Calculated properties

CCSD(T)//ωB97X-D3(BJ) gives the gas-phase dissociation SiMe2(NHMe) → SiMe(NHMe) + CH3 (remark: not checked against measurements) a bond cleavage energy at 0 K of 1.96 eV.

ωB97M-V//ωB97X-D3(BJ) predicts that H atom loss from gaseous GaH2(OH) to form GaH(OH) (remark: not checked against measurements) has a bond cleavage energy at 0 K of 3.33 eV.